First-principles data

## trigonal AuCuSn2 (space group P-3m1)
GGA-PBEsol results
volume: 20.3 Å³/atom

## orthorhombic ordered W0.5Mo0.5C (space group Imm2)
GGA-PBE results
volume: 10.4 Å³/atom